Computed values

Formula & Symmetry & Case & Theory & Remark & Result \\
\hline
rock salt rubidium fluoride & - & [001] axis strained uniaxially by -1% & GGA-PBEsol & - & total energy per atom referenced to zero strain 0.539 meV/atom; uniaxial stress (tension positive) -0.609 GPa \\
strontium tin oxide & Imma & biaxial ε$_{∥}$ = +2%, (100) plane & HSE & doubtful: two programs disagree under PBEsol & total energy per atom referenced to zero strain 10.29 meV/atom \\
Si5Ge3Sn2 & Cm & +1.5% uniaxial strain along [001] & GGA-PBEsol & - & total energy per atom referenced to zero strain 2.147 meV/atom; uniaxial stress (tension positive) 2.034 GPa \\
La$_{3}$YLu$_{2}$O$_{9}$ & P3m1 & [0001] axis strained uniaxially by +1.5% & GGA-PBEsol & - & total energy per atom referenced to zero strain 0.935 meV/atom; uniaxial stress (tension positive) 1.583 GPa \\
alpha-plumbic oxide & Pbcn & uniaxial [100] strain of -2.4%, laterally clamped & GGA-PBEsol & - & total energy per atom referenced to zero strain 5.318 meV/atom; uniaxial stress (tension positive) -4.747 GPa \\
LuAu$_{2}$ & P6/mmm & [0001] axis strained uniaxially by +3.6% & PET-OMat-S (machine-learned potential) & - & total energy per atom referenced to zero strain 7.113 meV/atom; uniaxial stress (tension positive) 2.960 GPa \\
PtPdSi & Amm2 & [100] axis strained uniaxially by -1.5% & PET-OMat-S (machine-learned potential) & - & total energy per atom referenced to zero strain 0.925 meV/atom; uniaxial stress (tension positive) -1.336 GPa \\
AlB2-type zirconium boride & P6/mmm & [0001] axis strained uniaxially by -2% & SevenNet-l3i5 (machine-learned potential) & - & total energy per atom referenced to zero strain 4.962 meV/atom; uniaxial stress (tension positive) -7.768 GPa \\
HgSb$_{2}$SeSCl$_{2}$ & Cm & biaxial ε$_{∥}$ = -2%, (100) plane & GGA-PBEsol & - & total energy per atom referenced to zero strain 2.823 meV/atom; half-trace of the in-plane stress tensor (compression negative) -0.747 GPa \\
Ag$_{4}$CuNiSn$_{2}$ & Pm & [100] axis strained uniaxially by -0.5% & PET-OMat-S (machine-learned potential) & - & total energy per atom referenced to zero strain 0.041 meV/atom; uniaxial stress (tension positive) -0.157 GPa \\
Au2InBi2 & P21/m & -1.6% biaxial strain in the (100) plane & SevenNet-0 (machine-learned potential) & doubtful: it relaxed to a cell whose proportions differ from the given one's by over 8% & total energy per atom referenced to zero strain 1.556 meV/atom; half-trace of the in-plane stress tensor (compression negative) -0.573 GPa \\
Ba$_{2}$LaNbO$_{6}$ & C2/m & [010] axis strained uniaxially by +1.5% & r²SCAN & - & total energy per atom referenced to zero strain 1.450 meV/atom; uniaxial stress (tension positive) 2.084 GPa \\
h-tungstia & P6/mmm & shear strain of +3.38% between the [1$\bar{1}$00] and [0001] directions & AM05 & - & total energy per atom referenced to zero strain 3.208 meV/atom; shear stress 2.016 GPa \\
Cu$_{2}$MnGeS$_{4}$ & I$\bar{4}$2m & biaxial ε$_{∥}$ = +2%, (001) plane & SevenNet-0 (machine-learned potential) & - & total energy per atom referenced to zero strain 2.825 meV/atom; half-trace of the in-plane stress tensor (compression negative) 1.186 GPa \\
Cu2HgTiS4 & I-42m & +2.25% uniaxial strain along [100] & GGA-PBEsol & - & total energy per atom referenced to zero strain 1.028 meV/atom; uniaxial stress (tension positive) 0.793 GPa \\
C$_{4}$H$_{6}$N$_{4}$O$_{3}$S$_{2}$ & P$\bar{1}$ & -1.5% biaxial (100) strain at constant perpendicular cell length & r²SCAN+D4 & - & total energy per atom referenced to zero strain 0.586 meV/atom; half-trace of the in-plane stress tensor (compression negative) -0.631 GPa \\